With r2SCAN, we obtain for TeMoO6 in P4/mbm (P = 10 GPa) (remark: doubtful) a hole mass (harmonic mean over directions) of 1.710 m_e.
Calculations on Cd4SSeTe2 in Pm (P = 0.5 GPa) with Stillinger-Weber (force field) yield a volume of 29.6 Å³/atom.